Calculated properties

[r2SCAN with HSE06 band edges] Ag3Cu3P2S8 in P1, no. 1, Cd dopant on an Ag site (CdAg), site 1a at 0.01 0.47 0.74 (remark: further charges may be stable): zero phonon line (hole capture at charge -1) = 1.88 eV, relaxation energy (hole capture at charge -1) = 0.53 eV, mean phonon energy (hole capture at charge -1) = 28 meV, lower bound on the Huang Rhys factor (hole capture at charge -1) = 18.9, classical barrier to nonradiative capture (hole capture at charge -1) = 0.85 eV, emission peak if radiative (hole capture at charge -1) = 1.34 eV
[DFT-r2SCAN] molybdenum tetraphosphide (110) surface in C2/c, no. 15, P termination above P and MoP: work function = 5.16 eV
[r2SCAN+rVV10] WMoTe2Se2 in P-6m2, self-trapped hole (remark: no self-trapped carrier was found): trapping energy = 0.00 eV
[r2SCAN+rVV10 with HSE06 band edges] PtO2N2 in R-3m, no. 166, N monovacancy (VN): emission width at 300 K (hole capture at charge -1) = 0.34 eV